With DFT (PBE), we obtain for a free-standing 2D crystal of HfSSe (+1.6% uniaxial strain along the shortest lattice vector) a CBM depth below vacuum of 5.0 eV.

Calculations on a free-standing 2D crystal of Sn₂HfS₅Se (biaxially strained in plane by -2.4%) with PBE0@PBE yield a CBM depth below vacuum of 4.7 eV.

With DFT (PBE), we obtain for a sheet of ZrSnS4 a CBM depth below vacuum of 6.3 eV.

Calculations on a free-standing 2D crystal of ordered W₀.₅Mo₀.₅S₂ with TPSS yield a CBM depth below vacuum of 4.0 eV.

Calculations on a sheet of ZrS2 with DFT (PBEsol) yield a CBM depth below vacuum of 5.4 eV.

With DFT (PBE), we obtain for a free-standing 2D crystal of MoS₂ (-0.5% uniaxial strain along the shortest lattice vector) a CBM depth below vacuum of 4.2 eV.

Calculations on a sheet of BaBi2Te4 with r2SCAN meta-GGA yield a CBM depth below vacuum of 4.6 eV.

Calculations on a free-standing 2D crystal of NbTaSe₂S₂I₄ (+1.5% in-plane uniaxial strain perpendicular to the shortest lattice vector) with HSE06@PBE yield a CBM depth below vacuum of 3.2 eV.

Calculations on a sheet of Pb2SSe (+1% biaxial strain in its plane) with DFT-LDA yield a CBM depth below vacuum of 3.4 eV.

With PBE+D3(BJ), we obtain for a sheet of Ga2SeS (+1% biaxial strain in its plane) (remark: doubtful) a CBM depth below vacuum of 4.0 eV.

With PBEsol+D3, we obtain for a free-standing 2D crystal of InBiSe₃ (biaxially strained in plane by +3%) (remark: doubtful) a CBM depth below vacuum of 5.0 eV.

Calculations on a free-standing 2D crystal of SnO (biaxially strained in plane by -2%) with DFT (PBEsol) yield a CBM depth below vacuum of 2.6 eV.